Calculated properties

DFT-r2SCAN predicts that BAl4N2As3 (I-4m2) has a density of 4.036 g/cm³, a mean distance to the nearest neighbour of 2.056 Å, a lattice constant a of 3.509 Å, a lattice constant c of 24.83 Å and a mean distance from the B site to its 4 nearest neighbours of 2.102 Å.
DFT-r2SCAN gives SiSe2 (C2221) a density of 3.584 g/cm³, a mean distance to the nearest neighbour of 2.285 Å, a lattice constant a of 5.713 Å, a lattice constant b of 11.31 Å, a lattice constant c of 10.67 Å and a mean distance from the Se site to its 2 nearest neighbours of 2.293 Å. As measured, SiSe2 (Ibam) has a density of 3.65 g/cm³.
DFT-r2SCAN predicts that Mg3HgS2SeTe (Cm, monoclinic) has a density of 4.200 g/cm³, a mean distance to the nearest neighbour of 2.531 Å, a lattice constant a of 15.55 Å, a lattice constant b of 4.272 Å, a lattice constant c of 7.302 Å and a β of the conventional cell of 117.5 °.
DFT-HSE06 predicts that BaCdBiH (P3m1, trigonal) has a density of 6.998 g/cm³, a mean distance to the nearest neighbour of 2.387 Å, a lattice constant a of 4.851 Å, a lattice constant c of 5.354 Å and a mean distance from the Cd site to its first shell of neighbours of 1.910 Å.
DFT-PBEsol predicts that ordered Ga0.5In0.5As (R-3m, rhombohedral) has a density of 6.751 g/cm³, a mean distance to the nearest neighbour of 2.700 Å, a lattice constant a of 3.878 Å, a lattice constant c of 18.94 Å and a mean distance from the In site to its 6 nearest neighbours of 2.826 Å.
DFT-r2SCAN gives ordered CdS0.6Se0.4 (R3m, rhombohedral) a density of 5.069 g/cm³, a mean distance to the nearest neighbour of 2.574 Å, a lattice constant a of 4.229 Å, a lattice constant c of 51.78 Å and a mean distance from the Cd site to its 4 nearest neighbours of 2.591 Å.
DFT-r2SCAN predicts that MgZn3S3Te (P3m1) has a density of 4.093 g/cm³, a mean distance to the nearest neighbour of 2.392 Å, a lattice constant a of 3.995 Å, a lattice constant c of 13.04 Å and a mean distance from the Mg site to its 4 nearest neighbours of 2.442 Å.
DFT-r2SCAN predicts that Mo2Ru3Cu2Rh (Amm2) has a density of 11.09 g/cm³, a mean distance to the nearest neighbour of 2.617 Å, a lattice constant a of 4.275 Å, a lattice constant b of 5.443 Å, a lattice constant c of 9.330 Å and a mean distance from the Cu site to its 12 nearest neighbours of 2.670 Å.
DFT-r2SCAN predicts that ordered Hf0.25Zr0.75H2 (I4/mmm, tetragonal) has a density of 7.078 g/cm³, a mean distance to the nearest neighbour of 2.050 Å, a lattice constant a of 4.959 Å, a lattice constant c of 8.783 Å, a mean distance from Zr to its 8 nearest neighbours of 2.078 Å and a mean distance from Hf to its 8 nearest neighbours of 2.040 Å.
DFT-r2SCAN predicts that LaBi2O4Br (P4/mmm, tetragonal) has a density of 7.835 g/cm³, a mean distance to the nearest neighbour of 2.442 Å, a lattice constant a of 3.974 Å, a lattice constant c of 9.403 Å and a mean distance from the La site to its 8 nearest neighbours of 2.499 Å.
DFT-r2SCAN gives In3BiSb4O12 (P1, triclinic) a density of 5.714 g/cm³, a mean distance to the nearest neighbour of 2.016 Å, a lattice constant b of 5.734 Å, a lattice constant c of 11.32 Å, a mean distance from Bi to its 5 nearest neighbours of 2.285 Å and a mean distance from In to its 5 nearest neighbours of 2.124 Å.
DFT-r2SCAN predicts that MgCu2GeTe3Se (Cm, monoclinic) has a density of 5.293 g/cm³, a mean distance to the nearest neighbour of 2.504 Å, a lattice constant a of 8.565 Å, a lattice constant b of 8.570 Å, a lattice constant c of 7.227 Å and a β of the conventional cell of 125.8 °.
DFT-r2SCAN gives Cd2AlBiO6 (R3, rhombohedral) a density of 7.891 g/cm³, a mean distance to the nearest neighbour of 2.001 Å, a lattice constant a of 5.455 Å, a lattice constant c of 13.64 Å and a mean distance from the Cd site to its 6 nearest neighbours of 2.374 Å.
DFT-r2SCAN gives L12 ZrPt3 (Pm-3m) (-0.75% biaxial strain in the (001) plane) a density of 17.40 g/cm³, a mean distance to the nearest neighbour of 2.823 Å, a shortest distance from Pt to its first shell of neighbours of 2.823 Å, a longest distance from Pt to its first shell of neighbours of 2.844 Å and a strain normal to the (001) plane of 0.741 %.
DFT-r2SCAN gives YAg2Si2 (I4/mmm, tetragonal) a density of 6.519 g/cm³, a mean distance to the nearest neighbour of 2.574 Å, a lattice constant a of 4.138 Å, a lattice constant c of 10.73 Å and a mean distance from the Ag site to its 4 nearest neighbours of 2.580 Å.
DFT-PBEsol gives Mg3Cd2HgS6 (C2/m, monoclinic) a density of 3.999 g/cm³, a mean distance to the nearest neighbour of 2.378 Å, a lattice constant a of 6.828 Å, a lattice constant b of 11.78 Å, a lattice constant c of 7.453 Å and a β of the conventional cell of 107.0 °.